Calculated properties

According to r2SCAN, an In atom (bonded to 5 O; 2.56 Å from the defect) at interstitial H (charge +1; as a hydroxyl; nearest metals In at 2.6 Å, Ga at 2.6 Å, Ga at 2.7 Å, In at 2.9 Å and In at 2.9 Å) in amorphous In-Ga-O with In:Ga = 3:1 (remark: not checked against measurements; a learned potential made the glass; without the cell's charged background, about 0.2 eV higher per unit of positive charge; with the core hole its sign may differ) has an initial-state ΔBE(In 1s) vs. the In mean in the defect-free film of -0.01 eV and an initial-state contribution to the In 1s binding energy shift, referenced to the same atom with no defect present of 0.32 eV.
According to r2SCAN, an In atom (neighbours O at 2.05, 2.10, 2.14 and 2.35 Å; H at 1.80 Å; nearest metal Ga at 3.15 Å; 1.8 Å from the defect) at interstitial H (charge -1; as H on metal; nearest metals In at 1.8 Å, In at 2.0 Å, Ga at 3.1 Å, Ga at 3.5 Å and Ga at 3.7 Å) in amorphous In-Ga-O with In:Ga = 1:1 (remark: not checked against measurements; a learned potential made the glass; usually not the lowest form at this charge; without the cell's charged background, about 0.2 eV higher per unit of positive charge; with the core hole its sign may differ) has an initial-state ΔBE(In 1s) vs. the In mean in the defect-free film of 0.22 eV and an initial-state contribution to the In 1s binding energy shift, referenced to the same atom with no defect present of 0.24 eV.
According to r2SCAN, an In atom (bonded to 5 O; 2.64 Å from the defect) at interstitial H (charge -1; as a hydroxyl; nearest metals In at 2.6 Å, In at 2.7 Å, In at 2.9 Å, In at 3.2 Å and In at 3.2 Å) in amorphous In2O3 (remark: not checked against measurements; a learned potential made the glass; metals trap two of the electrons, and in HSE06 such forms are almost never as stable as charge +1; includes a lasting rearrangement of the glass; without the cell's charged background, about 0.2 eV higher per unit of positive charge; with the core hole its sign may differ) has an initial-state ΔBE(In 1s) vs. the In mean in the defect-free film of 0.05 eV and an initial-state contribution to the In 1s binding energy shift, referenced to the same atom with no defect present of 0.19 eV.
At the r2SCAN level, an In atom (bonded to 5 O; 3.68 Å from the defect) at an O vacancy with one H 3.5 Å away (charge -1; as H on metal; the missing O was bonded to 3 In and 1 Ga; the metals nearest to the vacant site are In at 1.6 Å, In at 1.8 Å, In at 2.2 Å, Zn at 3.5 Å and Ga at 3.6 Å) in amorphous InGaZnO4 (remark: not checked against measurements; a learned potential made the glass; metals trap two of the electrons, and in HSE06 such forms are almost never as stable as charge +1; without the cell's charged background, about 0.2 eV higher per unit of positive charge; with the core hole its sign may differ) shows an initial-state ΔBE(In 1s) vs. the In mean in the defect-free film of 0.10 eV and an initial-state contribution to the In 1s binding energy shift, referenced to the same atom with no defect present of -0.10 eV.